First-principles data

## F at the Σ3 (111)[1-10] symmetric tilt grain boundary in fcc Rh, substituting for Rh on the boundary plane, one solute atom per 0.75 nm²
DFT (r2SCAN) results
remark: this method missed its lab check
solute binding energy relative to a substitutional site in bulk Rh, negative if bound: -0.17 eV

## Al segregant at the Ti-terminated Rh(111)/TiN(111) coincidence interface, solute at the most compressed of the Rh sites, 1.00 nm² of interface per solute, matching 16:13 surface unit cells, rotated 13.9°, TiN at -0.4% and -0.4% strain
DFT (r2SCAN) results
remark: not checked against measurements; an idealized interface, with no sites tried inside the TiN
solute binding energy relative to a substitutional site in bulk Rh, negative if bound: 0.12 eV

## Ta at the Rh(111)/α-quartz SiO2(0001) coincidence interface with O-terminated SiO2, substitutional at the most loosely packed Rh site, 0.81 nm² per solute, 13:4 supercell matching, rotation 13.9°, in-plane strain in SiO2 of -1.5% and -1.5%
DFT (r2SCAN) results
remark: not checked against measurements; an idealized interface, with no sites tried inside the SiO2
solute binding energy relative to a substitutional site in bulk Rh, negative if bound: -0.40 eV